DFT results

compound, symmetry, case, functional, remark, result
KCrSeTe, R3m, -, SevenNet-0 (machine-learned potential), -, bulk elastic modulus 38 GPa
Y2O2BrI, "P4mm, tetragonal", "ultrathin sheet, 2L", r2SCAN+D3(BJ), -, CBM depth below vacuum 2.57 eV
YAuSi, "P63mc, hexagonal", "neutral silicon-site vacancy (VSi), 24-atom host supercell", WC, -, N(E) within ~0.4 eV of EF 0.490 states/eV per atom
Ba3AlO5, I4/mcm, "Pb substituting for Al, 1 in 8", vdW-DF-cx, -, N(E) within ~0.4 eV of EF 0.794 states/eV per atom
Cd2SSe, I212121, "Sb substituting for S (site 1 of 2), 1 in 8", r2SCAN+rVV10, doubtful, M_tot per cell 0.333 Bohr magnetons; maximum site-projected spin moment 0.105 Bohr magnetons
Zr4NbPd3, "P4/mmm, tetragonal", "(110) facet, 12.0 Å slab", PBEsol, -, calculated band gap 0.00 eV
Ti2WB2, "P4/mbm, tetragonal", "(100) facet, 9.0 Å slab", PBEsol, -, calculated band gap 0.00 eV
γ-TeO2, "P212121, orthorhombic", "(100) facet, 4.3 Å slab", SG4, -, ionization energy 5.88 eV
orthorhombic perovskite NdScO3, -, -, PBEsol, -, ΔHf -3.53 eV per atom
Ta6Nb5, "C2/m, monoclinic", "neutral antisite niobium on the tantalum sublattice (NbTa) (site 1 of 3), 33-atom cell, Ta-rich growth conditions", r2SCAN, -, formation energy E_f -0.02 eV
chalcopyrite CuBSe2, -, -, r2SCAN, -, atomic volume 16.9 Å3/atom
AgBi2Se3Cl, "P21/m, monoclinic", "(010) facet, 4.1 Å slab", HSE06, -, CBM depth below vacuum 3.76 eV